DFT results

- a free-standing (-111) film of 6 cation layers cut from monoclinic (P21/c) ZrO2, bare, doped with 2 Y for Zr and 1 O vacancy per 44 Å² cell, dopants in the second cation layer: r²SCAN on r²SCAN+rVV10 geometries (remark: not checked against measurements) energy of solution of cubic bixbyite Y$_{2}$O$_{3}$ with formation of monoclinic ZrO$_{2}$ 0.458 eV per Y, change in vacuum-level discontinuity on dopant incorporation (surface near the dopants minus remote surface) -0.52 eV
- free-standing (001) slab of monoclinic (P21/c) HfO$_{2}$ with 6 cation layers, 2×1 cell, bare, doped with 2 Y for Hf and 1 O vacancy per 53 Å² cell, dopants in the middle layers: r²SCAN+rVV10 (remark: not checked against measurements; the doped film is only metastable) energy of solution of cubic bixbyite Y$_{2}$O$_{3}$ with formation of monoclinic HfO$_{2}$ 0.852 eV per Y, vacuum-level step change abs(ΔE$_{vac}$(doped) − ΔE$_{vac}$(undoped)) 0.15 eV
- free-standing α-Al$_{2}$O$_{3}$(0001) slab (corundum, R$\bar{3}$c) with 7 cation layers, indexed on a 4.8 × 4.8 × 13.0 Å cell, 2×2 cell, bare, doped with 1 Y for Al per 78 Å² cell, dopants in the outermost cation layer: PBEsol on r²SCAN+rVV10 geometries (remark: not checked against measurements) solution energy (taking up bixbyite Y2O3 and giving off corundum) 0.482 eV per Y, change in vacuum-level discontinuity on dopant incorporation (surface near the dopants minus remote surface) -1.28 eV